[DFT (r2SCAN)] SrNiBr6 (R-3, rhombohedral): G_Hill = 7.26 GPa, isotropic Young's modulus in the Voigt–Reuss–Hill (VRH) scheme = 19.98 GPa, C11 = 38.74 GPa, C12 = 19.10 GPa, C13 = 20.79 GPa
[DFT-PBEsol] CsTlHg2Sb2 (P-3m1, trigonal): G_Hill = 11.49 GPa, isotropic Young's modulus in the Voigt–Reuss–Hill (VRH) scheme = 30.01 GPa, C11 = 62.48 GPa, C12 = 36.75 GPa, C13 = 17.41 GPa, C33 = 19.77 GPa
[MACE-MPA-0 (machine-learned potential)] MnPd2PtNi4 (P4/mmm): G_Hill = 76.84 GPa, isotropic Young's modulus in the Voigt–Reuss–Hill (VRH) scheme = 201.4 GPa, C11 = 247.0 GPa, C12 = 133.4 GPa, C13 = 152.2 GPa, C33 = 226.9 GPa
[SevenNet-l3i5 (machine-learned potential)] NbCrSi3C5 (P3m1, trigonal): G_Hill = 71.16 GPa, isotropic Young's modulus in the Voigt–Reuss–Hill (VRH) scheme = 188.4 GPa, C11 = 302.8 GPa, C12 = 114.7 GPa, C13 = 117.0 GPa, C33 = 303.0 GPa
[PET-MAD-S 1.6 (machine-learned potential)] LiBaCa3B3N6 (R-3m): G_Hill = 46.79 GPa, isotropic Young's modulus in the Voigt–Reuss–Hill (VRH) scheme = 118.3 GPa, C11 = 136.0 GPa, C12 = 40.56 GPa, C13 = 63.49 GPa, C33 = 152.5 GPa
[PET-OMat-S (machine-learned potential)] Pt8Cu (I4/mmm): G_Hill = 57.00 GPa, isotropic Young's modulus in the Voigt–Reuss–Hill (VRH) scheme = 157.9 GPa, C11 = 318.7 GPa, C12 = 165.0 GPa, C13 = 204.1 GPa, C33 = 273.9 GPa
[PET-OMat-S (machine-learned potential)] Mn3FePt4 (P2/m, monoclinic): G_Hill = 75.20 GPa, isotropic Young's modulus in the Voigt–Reuss–Hill (VRH) scheme = 195.5 GPa, Poisson's ratio from the Hill-averaged bulk and shear moduli = 0.300, polycrystalline longitudinal sound velocity = 4.314 km/s, transverse elastic wave velocity in the polycrystal = 2.306 km/s, Debye temperature from elastic constants = 313.1 K
[PET-OMat-S (machine-learned potential)] Cu5Co2Ni5 (C2/m): G_Hill = 71.24 GPa, isotropic Young's modulus in the Voigt–Reuss–Hill (VRH) scheme = 188.5 GPa, Poisson's ratio from the Hill-averaged bulk and shear moduli = 0.323, polycrystalline longitudinal sound velocity = 5.493 km/s, transverse elastic wave velocity in the polycrystal = 2.809 km/s, Debye temperature from elastic constants = 419.1 K
[PET-OMat-S (machine-learned potential)] AuNi2VS4 (P-42m, tetragonal): G_Hill = 19.14 GPa, isotropic Young's modulus in the Voigt–Reuss–Hill (VRH) scheme = 50.09 GPa, C11 = 89.73 GPa, C12 = 18.44 GPa, C13 = 22.90 GPa, C33 = 84.71 GPa
[PET-OMat-S (machine-learned potential)] Ti5MoSi2 (P-4m2, tetragonal): G_Hill = 61.66 GPa, isotropic Young's modulus in the Voigt–Reuss–Hill (VRH) scheme = 161.5 GPa, C11 = 223.5 GPa, C12 = 109.2 GPa, C13 = 85.13 GPa, C33 = 264.9 GPa
[PET-OMAD-S (machine-learned potential)] ordered Ba0.5Ca0.5Te (P4/mmm, tetragonal): G_Hill = 19.77 GPa, isotropic Young's modulus in the Voigt–Reuss–Hill (VRH) scheme = 50.32 GPa, C11 = 62.02 GPa, C12 = 36.78 GPa, C13 = 12.10 GPa, C33 = 86.32 GPa
[PET-OMat-S (machine-learned potential)] CoNiCu4Al4 (Cm): G_Hill = 51.89 GPa, isotropic Young's modulus in the Voigt–Reuss–Hill (VRH) scheme = 136.7 GPa, Poisson's ratio from the Hill-averaged bulk and shear moduli = 0.317, polycrystalline longitudinal sound velocity = 5.683 km/s, transverse elastic wave velocity in the polycrystal = 2.940 km/s, Debye temperature from elastic constants = 413.9 K
[MACE-MPA-0 (machine-learned potential)] Ba2PbScTi2O9 (P-3m1): G_Hill = 71.78 GPa, isotropic Young's modulus in the Voigt–Reuss–Hill (VRH) scheme = 183.1 GPa, C11 = 237.6 GPa, C12 = 87.11 GPa, C13 = 84.26 GPa, C33 = 238.5 GPa
[MACE-MPA-0 (machine-learned potential)] SrLiSb (P63/mmc): G_Hill = 28.92 GPa, isotropic Young's modulus in the Voigt–Reuss–Hill (VRH) scheme = 68.87 GPa, C11 = 82.61 GPa, C12 = 14.97 GPa, C13 = 23.08 GPa, C33 = 51.37 GPa
[PET-OMat-S (machine-learned potential)] Au5AsS4 (P-1, triclinic) (remark: doubtful: it relaxed to a cell whose proportions differ from the given one's by over 8%): G_Hill = 13.47 GPa, isotropic Young's modulus in the Voigt–Reuss–Hill (VRH) scheme = 36.20 GPa, Poisson's ratio from the Hill-averaged bulk and shear moduli = 0.344, polycrystalline longitudinal sound velocity = 2.475 km/s, transverse elastic wave velocity in the polycrystal = 1.208 km/s, Debye temperature from elastic constants = 145.6 K
[MACE-MPA-0 (machine-learned potential)] PbCuSbTe3 (P21/m, monoclinic): G_Hill = 10.88 GPa, isotropic Young's modulus in the Voigt–Reuss–Hill (VRH) scheme = 26.98 GPa, Poisson's ratio from the Hill-averaged bulk and shear moduli = 0.241, polycrystalline longitudinal sound velocity = 2.187 km/s, transverse elastic wave velocity in the polycrystal = 1.278 km/s, Debye temperature from elastic constants = 132.6 K
[PET-OMAD-S (machine-learned potential)] YCu2Si (Cmcm, orthorhombic): G_Hill = 50.48 GPa, isotropic Young's modulus in the Voigt–Reuss–Hill (VRH) scheme = 130.5 GPa, Poisson's ratio from the Hill-averaged bulk and shear moduli = 0.293, polycrystalline longitudinal sound velocity = 5.179 km/s, transverse elastic wave velocity in the polycrystal = 2.804 km/s, Debye temperature from elastic constants = 371.4 K
[PET-OMat-S (machine-learned potential)] HgTi2C (R-3m, rhombohedral): G_Hill = 79.21 GPa, isotropic Young's modulus in the Voigt–Reuss–Hill (VRH) scheme = 195.8 GPa, C11 = 267.5 GPa, C12 = 79.08 GPa, C13 = 46.48 GPa, C33 = 240.1 GPa
[PET-OMat-S (machine-learned potential)] ZrGe2 (P6222, hexagonal): G_Hill = 66.34 GPa, isotropic Young's modulus in the Voigt–Reuss–Hill (VRH) scheme = 164.2 GPa, C11 = 187.8 GPa, C12 = 31.04 GPa, C13 = 66.56 GPa, C33 = 259.2 GPa
[GFN1-xTB (tight binding)] Pd7Ge (Fm-3m): G_Hill = 14.52 GPa, isotropic Young's modulus in the Voigt–Reuss–Hill (VRH) scheme = 42.06 GPa, C11 = 145.8 GPa, C12 = 131.7 GPa, C44 = 23.47 GPa, Poisson's ratio from the Hill-averaged bulk and shear moduli = 0.449
[MACE-MPA-0 (machine-learned potential)] CaAuAg3 (I4mm): G_Hill = 11.38 GPa, isotropic Young's modulus in the Voigt–Reuss–Hill (VRH) scheme = 32.01 GPa, C11 = 59.04 GPa, C12 = 57.03 GPa, C13 = 47.67 GPa, C33 = 97.05 GPa
[PET-OMat-S (machine-learned potential)] ScZr4TiSi4 (P4/m, tetragonal): G_Hill = 76.90 GPa, isotropic Young's modulus in the Voigt–Reuss–Hill (VRH) scheme = 190.8 GPa, C11 = 220.6 GPa, C12 = 58.22 GPa, C13 = 91.58 GPa, C33 = 179.1 GPa
[MACE-MPA-0 (machine-learned potential)] Ba2SrGaO (P4/mmm, tetragonal): G_Hill = 20.28 GPa, isotropic Young's modulus in the Voigt–Reuss–Hill (VRH) scheme = 50.32 GPa, C11 = 55.55 GPa, C12 = 15.15 GPa, C13 = 22.24 GPa, C33 = 63.07 GPa
[SevenNet-l3i5 (machine-learned potential)] Nb2Ru (I4/mcm, tetragonal): G_Hill = 9.06 GPa, isotropic Young's modulus in the Voigt–Reuss–Hill (VRH) scheme = 26.73 GPa, C11 = 215.9 GPa, C12 = 208.7 GPa, C13 = 152.5 GPa, C33 = 198.8 GPa
[PET-MAD-S 1.6 (machine-learned potential)] BeZn3Se4 (I-42m, tetragonal): G_Hill = 34.95 GPa, isotropic Young's modulus in the Voigt–Reuss–Hill (VRH) scheme = 88.67 GPa, C11 = 94.40 GPa, C12 = 48.12 GPa, C13 = 48.77 GPa, C33 = 93.97 GPa
[PET-OMat-S (machine-learned potential)] Zr2Co2Cu (C2/c): G_Hill = 35.61 GPa, isotropic Young's modulus in the Voigt–Reuss–Hill (VRH) scheme = 98.41 GPa, Poisson's ratio from the Hill-averaged bulk and shear moduli = 0.382, polycrystalline longitudinal sound velocity = 4.882 km/s, transverse elastic wave velocity in the polycrystal = 2.134 km/s, Debye temperature from elastic constants = 288.0 K
[PET-MAD-S 1.6 (machine-learned potential)] CuGa2PS2 (I-4m2): G_Hill = 37.86 GPa, isotropic Young's modulus in the Voigt–Reuss–Hill (VRH) scheme = 97.54 GPa, C11 = 138.8 GPa, C12 = 32.59 GPa, C13 = 60.18 GPa, C33 = 107.5 GPa
[MACE-MPA-0 (machine-learned potential)] Co3RhNi2 (P3m1): G_Hill = 106.6 GPa, isotropic Young's modulus in the Voigt–Reuss–Hill (VRH) scheme = 272.7 GPa, C11 = 379.9 GPa, C12 = 143.3 GPa, C13 = 108.7 GPa, C33 = 370.5 GPa
[PET-OMat-S (machine-learned potential)] WCoNi2Al4 (P4/mmm, tetragonal) (remark: doubtful: it relaxed to a cell whose proportions differ from the given one's by over 8%): G_Hill = 56.78 GPa, isotropic Young's modulus in the Voigt–Reuss–Hill (VRH) scheme = 152.7 GPa, C11 = 233.7 GPa, C12 = 107.8 GPa, C13 = 149.4 GPa, C33 = 190.1 GPa
[PET-MAD-S 1.6 (machine-learned potential)] ordered MgSe0.25S0.25Te0.5 (Ama2, orthorhombic): G_Hill = 15.80 GPa, isotropic Young's modulus in the Voigt–Reuss–Hill (VRH) scheme = 42.19 GPa, largest normal-mode wavenumber at the simulation cell's Brillouin-zone center = 317.0 cm⁻¹, total energy with respect to the I-4-ordered phase = 21.14 meV per atom, Poisson's ratio from the Hill-averaged bulk and shear moduli = 0.336, polycrystalline longitudinal sound velocity = 4.369 km/s
[PET-OMat-S (machine-learned potential)] Zr2IrCo3 (R-3m, rhombohedral): G_Hill = 82.65 GPa, isotropic Young's modulus in the Voigt–Reuss–Hill (VRH) scheme = 215.0 GPa, C11 = 297.9 GPa, C12 = 124.1 GPa, C13 = 126.5 GPa, C33 = 269.7 GPa
[rigid-ion Morse (force field)] ordered Ba1.5Ca0.5SnO4 (P-3m1, trigonal): G_Hill = 13.82 GPa, isotropic Young's modulus in the Voigt–Reuss–Hill (VRH) scheme = 38.58 GPa, C11 = 88.65 GPa, C12 = 45.63 GPa, C13 = 32.41 GPa, C33 = 168.5 GPa